## Sc at the Σ5 [001] symmetric tilt grain boundary with (210) boundary plane in fcc Ir, substituting for Ir, 3.03 solute atoms per nm²
DFT-r2SCAN results
minimum Sc-Ir distance: 2.86 Å
Sc solute Bader net charge: 1.69 e
Δδ_n (normal expansion, relative to clean GB): 0.12 Å